First-principles data

We ran r2SCAN meta-GGA on C substituting for Si at the Si core of an intrinsic (vacancy-type) Frank partial in hexagonal carborundum [P63mc] (4H polytype, b = 1/4[0001], line direction ⟨11-20⟩, fault plane (0001), lowest-energy core found, one defect every 12.3 Å along the line) and found that its nearest-neighbour distance of C in the bulk, charge state 0 is 1.67 Å, its net charge on the carbon atom from Löwdin population analysis, for the bulk defect with total charge 0 is 0.11 e and its ΔV_rel (bulk, q = 0) is -9.8 Å^3.